GAM gives Al2 As3 In2 P1 (P3m1) a volume of 26 Å³ per atom.